Relaxed structures from a DFT study of H at the Σ9 (114)[1-10] symmetric tilt grain boundary in fcc Cu

They can include metastable forms and reference structures, such as a clean host or a free molecule. Learned potentials proposed many of the starting structures, and made any amorphous part.

A bicrystal and its third vector (Cu216H), relaxed in r2SCAN:
217
Lattice="10.1135 0 0 5.0567 10.727 -0.003 0 -0.0064 22.9351" pbc="T T T"
Cu 5.693 7.978 0.037
Cu 8.222 7.978 0.036
Cu 10.75 7.978 0.038
Cu 13.279 7.977 0.036
Cu 3.165 4.629 0.598
Cu 5.693 4.629 0.599
Cu 8.222 4.629 0.597
Cu 10.75 4.629 0.597
Cu 0.637 0.575 1.013
Cu 3.165 0.574 1.015
Cu 5.694 0.574 1.015
Cu 8.222 0.574 1.015
Cu 4.429 6.588 1.576
Cu 6.958 6.588 1.576
Cu 9.486 6.587 1.575
Cu 12.015 6.587 1.575
Cu 4.43 9.204 2.003
Cu 6.958 9.204 2.003
Cu 9.486 9.204 2.003
Cu 12.015 9.204 2.003
Cu 3.166 2.737 2.141
Cu 5.694 2.738 2.143
Cu 8.221 2.737 2.141
Cu 10.75 2.738 2.14
Cu 3.167 5.023 3.016
Cu 5.694 5.025 3.02
Cu 8.22 5.023 3.016
Cu 10.75 5.022 3.016
Cu 1.901 0.827 3.151
Cu 4.429 0.828 3.154
Cu 6.958 0.828 3.154
Cu 9.486 0.827 3.151
Cu 5.694 7.458 3.561
Cu 8.222 7.458 3.562
Cu 10.75 7.459 3.56
Cu 13.279 7.458 3.562
Cu 1.903 3.252 4.213
Cu 4.429 3.254 4.218
Cu 6.958 3.254 4.217
Cu 9.484 3.252 4.213
Cu 5.694 9.754 4.287
Cu 8.222 9.754 4.29
Cu 10.75 9.754 4.289
Cu 13.279 9.754 4.29
Cu 4.429 5.73 5.032
Cu 6.958 5.73 5.032
Cu 9.485 5.726 5.025
Cu 12.015 5.726 5.025
Cu 3.166 1.401 5.235
Cu 5.694 1.403 5.237
Cu 8.222 1.401 5.235
Cu 10.75 1.405 5.232
Cu 4.433 8.042 5.725
Cu 6.955 8.042 5.725
Cu 9.483 8.038 5.725
Cu 12.018 8.038 5.725
Cu 10.75 3.945 6.227
Cu 3.164 3.954 6.232
Cu 5.694 3.956 6.233
Cu 8.224 3.954 6.232
Cu 6.955 10.355 6.427
Cu 9.485 10.351 6.432
Cu 12.016 10.351 6.432
Cu 14.546 10.355 6.427
Cu 4.428 2.106 7.25
Cu 3.163 6.327 7.17
Cu 5.694 6.328 7.172
Cu 8.225 6.327 7.17
Cu 10.751 6.314 7.151
Cu 1.902 2.098 7.253
Cu 6.96 2.106 7.25
Cu 9.486 2.098 7.252
Cu 5.694 8.621 7.895
Cu 8.206 8.624 7.886
Cu 10.751 8.632 7.857
Cu 13.295 8.624 7.886
Cu 4.429 4.53 8.316
Cu 6.959 4.53 8.316
Cu 9.49 4.521 8.316
Cu 12.012 4.521 8.316
Cu 0.637 0.323 8.446
Cu 3.165 0.326 8.445
Cu 5.694 0.342 8.443
Cu 8.222 0.326 8.445
Cu 3.167 2.612 9.327
Cu 5.694 2.62 9.328
Cu 8.221 2.612 9.327
Cu 10.751 2.603 9.329
Cu 9.46 6.831 9.464
Cu 12.041 6.831 9.464
Cu 4.434 6.879 9.467
Cu 6.954 6.879 9.468
H 10.751 8.138 9.639
Cu 6.956 9.483 9.889
Cu 9.469 9.5 9.893
Cu 12.032 9.5 9.893
Cu 14.545 9.483 9.889
Cu 3.166 4.771 10.46
Cu 5.694 4.778 10.457
Cu 8.222 4.771 10.46
Cu 10.751 4.756 10.468
Cu 0.637 0.713 10.87
Cu 3.165 0.716 10.869
Cu 5.694 0.723 10.87
Cu 8.222 0.716 10.869
Cu 5.694 8.104 11.442
Cu 1.902 2.727 11.511
Cu 4.429 2.735 11.508
Cu 6.959 2.736 11.508
Cu 9.486 2.727 11.511
Cu 8.209 8.106 11.453
Cu 10.751 8.117 11.481
Cu 13.292 8.106 11.453
Cu 4.431 6.084 12.073
Cu 6.957 6.084 12.073
Cu 9.485 6.082 12.075
Cu 12.017 6.082 12.075
Cu 6.957 10.142 12.492
Cu 9.485 10.147 12.493
Cu 12.016 10.147 12.493
Cu 14.544 10.142 12.492
Cu 3.166 4.122 13.05
Cu 5.694 4.124 13.049
Cu 8.222 4.123 13.05
Cu 10.751 4.119 13.051
Cu 3.166 1.508 13.479
Cu 5.694 1.514 13.479
Cu 8.222 1.508 13.479
Cu 10.751 1.508 13.48
Cu 4.433 7.975 13.625
Cu 6.954 7.975 13.624
Cu 9.483 7.975 13.623
Cu 12.018 7.975 13.623
Cu 4.429 5.687 14.491
Cu 6.959 5.687 14.491
Cu 9.487 5.685 14.493
Cu 12.014 5.685 14.493
Cu 5.694 9.887 14.629
Cu 8.221 9.886 14.629
Cu 10.75 9.887 14.627
Cu 13.28 9.886 14.629
Cu 1.902 3.251 15.038
Cu 4.429 3.253 15.038
Cu 6.958 3.253 15.038
Cu 9.486 3.251 15.038
Cu 5.694 7.454 15.696
Cu 8.222 7.455 15.693
Cu 10.75 7.456 15.694
Cu 13.279 7.455 15.693
Cu 1.901 0.958 15.768
Cu 4.429 0.959 15.765
Cu 6.958 0.959 15.765
Cu 9.487 0.958 15.768
Cu 3.166 4.979 16.505
Cu 5.694 4.98 16.503
Cu 8.222 4.979 16.505
Cu 10.75 4.979 16.505
Cu 4.43 9.308 16.708
Cu 6.957 9.308 16.708
Cu 9.486 9.308 16.706
Cu 12.015 9.309 16.706
Cu 3.166 2.669 17.205
Cu 5.694 2.668 17.204
Cu 8.222 2.669 17.205
Cu 10.75 2.669 17.206
Cu 4.429 6.754 17.707
Cu 6.958 6.754 17.706
Cu 9.486 6.753 17.705
Cu 12.015 6.753 17.706
Cu 0.637 0.357 17.906
Cu 3.165 0.357 17.905
Cu 5.694 0.357 17.904
Cu 8.222 0.357 17.905
Cu 4.43 4.379 18.644
Cu 6.957 4.379 18.644
Cu 9.486 4.379 18.645
Cu 12.015 4.379 18.645
Cu 5.694 8.606 18.721
Cu 8.222 8.606 18.719
Cu 10.75 8.606 18.719
Cu 13.278 8.606 18.719
Cu 1.901 2.085 19.372
Cu 4.429 2.085 19.372
Cu 6.958 2.085 19.372
Cu 9.486 2.085 19.372
Cu 3.165 6.178 19.785
Cu 5.694 6.178 19.785
Cu 8.222 6.178 19.785
Cu 10.75 6.178 19.784
Cu 6.958 10.376 19.916
Cu 9.486 10.376 19.916
Cu 12.014 10.376 19.916
Cu 14.542 10.376 19.916
Cu 4.429 8.09 20.793
Cu 6.958 8.09 20.793
Cu 9.486 8.09 20.792
Cu 12.014 8.09 20.792
Cu 3.165 3.829 20.932
Cu 5.694 3.83 20.932
Cu 8.222 3.829 20.932
Cu 10.75 3.829 20.931
Cu 0.637 1.212 21.357
Cu 3.165 1.213 21.358
Cu 5.693 1.213 21.358
Cu 8.221 1.213 21.358
Cu 4.43 5.927 21.922
Cu 6.957 5.927 21.922
Cu 9.486 5.926 21.921
Cu 12.014 5.926 21.921
Cu 6.958 9.981 22.335
Cu 9.486 9.981 22.335
Cu 12.014 9.981 22.335
Cu 14.542 9.981 22.335
Cu 1.901 2.601 22.896
Cu 4.429 2.6 22.898
Cu 6.958 2.6 22.898
Cu 9.486 2.601 22.896

A bicrystal and its third vector (Cu54H), relaxed in r2SCAN:
55
Lattice="2.5284 0 -0.0001 0 10.727 -0.009 -0.0005 -0.0193 23.0134" pbc="T T T"
Cu 0.635 7.983 0.025
Cu 0.635 4.632 0.589
Cu 0.635 0.571 1.018
Cu 1.899 6.592 1.567
Cu 1.899 9.203 1.999
Cu 0.633 2.741 2.14
Cu 0.634 5.025 3.011
Cu 1.898 0.834 3.157
Cu 0.635 7.459 3.557
Cu 1.897 3.254 4.216
Cu 0.634 9.758 4.285
Cu 1.898 5.724 5.024
Cu 0.633 1.407 5.248
Cu 1.9 8.039 5.72
Cu 0.633 3.948 6.237
Cu 1.898 10.356 6.437
Cu 0.634 6.31 7.162
Cu 1.897 2.107 7.272
Cu 0.636 8.63 7.856
Cu 1.898 4.511 8.339
Cu 0.634 0.33 8.46
Cu 0.634 2.598 9.362
Cu 1.901 6.781 9.495
H 0.635 8.132 9.681
Cu 1.899 9.504 9.931
Cu 0.635 4.742 10.51
Cu 0.633 0.706 10.91
Cu 1.898 2.716 11.553
Cu 0.635 8.114 11.559
Cu 1.899 6.063 12.131
Cu 1.898 10.15 12.557
Cu 0.635 4.1 13.106
Cu 0.634 1.504 13.536
Cu 1.898 7.96 13.695
Cu 1.899 5.667 14.551
Cu 0.634 9.874 14.689
Cu 1.898 3.238 15.099
Cu 1.898 0.945 15.826
Cu 0.634 7.433 15.762
Cu 0.635 4.963 16.568
Cu 1.898 9.291 16.766
Cu 0.634 2.652 17.269
Cu 1.899 6.734 17.776
Cu 0.634 0.34 17.968
Cu 1.899 4.359 18.713
Cu 0.634 8.59 18.784
Cu 1.898 2.065 19.44
Cu 0.635 6.158 19.856
Cu 1.898 10.359 19.983
Cu 1.898 8.072 20.859
Cu 0.634 3.805 21.004
Cu 0.633 1.193 21.428
Cu 1.899 5.905 21.991
Cu 1.898 9.963 22.406
Cu 1.897 2.572 22.977
